Simulation summary

We ran SOGGA11 on Zr5Te6 (space group P-3m1) (remark: doubtful: it includes the strain energy of another functional's geometry) and found that its energy of formation is -1.19 eV per atom.